Computed values

At the HSEsol level, elpasolite Rb$_{2}$KScF$_{6}$ in Fm$\bar{3}$m shows a calculated band gap of 8.6 eV.
According to GGA-PBEsol, cubic Laves phase Al$_{2}$La has a volume of 22 Å³ per atom.
According to GGA-PBEsol, Ga$_{4}$NPAs$_{2}$ in R3m has a density of 5.150 g/cm³, a mean distance to the nearest neighbour of 2.239 Å, a lattice constant a of 3.775 Å, a lattice constant c of 37.13 Å and a mean distance from the Ga site to its first shell of neighbours of 2.316 Å.
According to GGA-PBE, Co$_{2}$PdPtCu$_{4}$ in P4mm has a net magnetic moment of 0.5 μB per atom.
According to GGA-PBE, FePt2Ni9 in P4/mmm (+3% biaxial strain in the (110) plane) has a net magnetic moment of 0.8 μB per atom.
At the DFT-LDA level, Rb$_{2}$S in Fm$\bar{3}$m (lattice fixed to that of K$_{2}$S) shows a calculated band gap of 2.2 eV.
At the GGA-PBE level, AuGaTe$_{2}$ in P4/nmm shows a volume of 25 Å³ per atom.
According to rev-vdW-DF2, MgZnSn2H6 in Amm2 has a volume of 18 Å³ per atom.
Experimentally, unstrained GeO2 (rutile, P42/mnm) has a highest zone-centre phonon of 870 cm⁻¹ (B2g Raman). At the MACE-MPA-0 (machine-learned potential) level, rutile GeO$_{2}$ in P4$_{2}$/mnm ((110)-plane biaxial strain: +1.5%) (remark: without LO-TO splitting) shows a highest zone-center phonon frequency of 753 cm⁻¹.
At the GGA-PBEsol level, Si$_{3}$Ge$_{5}$ in Pm (+2% (010) biaxial strain, out-of-plane dimension fixed) (remark: doubtful) shows an energy relative to the unstrained cell of 10.19 meV/atom.
According to PBE+D3(BJ), Cu$_{2}$AsCl in P3m1 has a density of states within about 0.2 eV of the Fermi level of 0.267 states/eV per atom and a mean Fermi velocity of 6.057 10⁵ m/s.
At the PBE+D3(BJ) level, PbSnAs2 in R3m (remark: doubtful: the gap is so narrow that the bands may be crossed or inverted) shows a calculated band gap of 0.1 eV.
At the LAK level, PbSiGe2 in Pmm2 (+1.5% uniaxial strain along [100]) (remark: doubtful) shows a density of states within about 0.2 eV of the Fermi level of 0.042 states/eV per atom.
According to PET-OMat-S (machine-learned potential), Be$_{4}$Zn$_{4}$S$_{7}$Se in P3m1 has a bulk modulus of 75 GPa.
At the GGA-PBE level, Ti$_{3}$MoN$_{2}$ in Pc shows a density of 5.935 g/cm³, a mean distance to the nearest neighbour of 2.057 Å, a lattice constant a of 5.229 Å, a lattice constant b of 5.862 Å, a lattice constant c of 5.303 Å and a β of the conventional cell of 112.9 °.
At the GGA-PBE level, GaSb3As4 in R3m (on the lattice of GaIn3As4) shows a density of states within about 0.2 eV of the Fermi level of 0.419 states/eV per atom.